Calculated properties

According to transition-state theory on r2SCAN+rVV10, the reaction C4H11O2Si* + H2 → C4H12O2Si + H* at a full inhibitor layer of butyltrihydroxysilane (bound by Si(nBu)(OH)3 + H* → SiC4H11O2* + H2O; 2.8 per nm²) on a-SiO$_2$ with a surface OH coverage of 4.1 per nm² (cell footprint 1.45 nm², gas pressure set to 10 Pa) (remark: this method missed its lab check on layers' densities and losses; one patch of a glass that a learned potential made; the slab has a lower form) has a log10 of the desorption rate constant of the gaseous product in s⁻¹ at 250 °C of 7.3 and a log10 of the reaction probability per impingement at T = 250 °C of -27.6.